[r2SCAN meta-GGA] Ni2Co (I41/amd): mean atomic volume = 10.6 Å^3/atom
[PBEsol+DMFT] Ni3Co2As2, film, in (010) orientation,, slab thickness of about 11 Å, indexed in the ordered cell, Co atoms nearest the surface replaced with Fe: calculated bandgap = 0.00 eV
[r2SCAN meta-GGA] B8C4SeS3 (C2): formation energy per atom = -0.18 eV atom⁻¹
[SevenNet-0 (machine-learned potential)] CoTi4Ge3(1 0 1) surface (I4/mcm), thickness t = 11.0 Å: surface energy per unit area = 1.65 J/m2
[SevenNet-0 (machine-learned potential)] MnP-type ZrTe (Pnma): shear modulus (VRH average) = 40.56 GPa, E_VRH = 107.0 GPa, Poisson's ratio (Hill) = 0.320, longitudinal sound speed in the polycrystalline material = 4.574 km s⁻¹, v_t (polycrystal) = 2.355 km s⁻¹, θ_D^el = 269.1 K
[PET-OMat-S+D3(BJ) (machine-learned potential)] TiSi2C3(0 1 0) surface (Imm2), thickness t = 9.6 Å: surface energy per unit area = 2.57 J/m2
[GAM] Au7Pt (Fm-3m), neutral Pt vacancy, supercell of 32 atoms, under gold-rich conditions (remark: doubtful: it includes the strain energy of another functional's geometry): formation enthalpy = 1.00 eV
[HSE06 hybrid DFT] Sn2Pb2SeTe3(1 0 0) surface (C2/m), thickness t = 14.5 Å: CBM depth below vacuum = 4.01 eV
[GAM] Al2Nb3C (P4132), Al-site Zn, x_Zn = 12.5%: calculated E_gap (HOMO-LUMO) = 0.000 eV
[HSEsol] HfZrCu6 (Pmm2), Au substituting for Cu (site 3 of 4), 1 in 24: electronic density of states near the Fermi level (within about 0.4 eV) = 0.380 states/eV per atom
[revTPSS] TiS3 (Cmcm), two-dimensional crystal, 1 monolayer (remark: doubtful: the gap is so narrow that the bands may be inverted): reciprocal of the direction-averaged inverse hole effective mass = 0.464 m_e
[HSE06 hybrid DFT] BiAuPd14 (P4/mmm), neutral Pd vacancy (site 1 of 5), 32 atoms/cell: electronic density of states near the Fermi level (within about 0.4 eV) = 0.870 states/eV per atom